DFT results

baddeleyite-type hafnia, Be on the Hf site (Be_Hf), charge -1, spin 1/2, about C1 symmetry, nucleus: Hf with 7 O at 2.03 to 2.20 Å, 2.19 Å from the atom with the most spin by DFT-HSE06 (remark: this charge is never the stable one; the isotropic part lacks core polarization) -> isotropic hyperfine coupling constant of ¹⁷⁷Hf -22.7 MHz, dipolar ¹⁷⁷Hf hyperfine coupling constant T (A∥ = a_iso + 2T) -0.77 MHz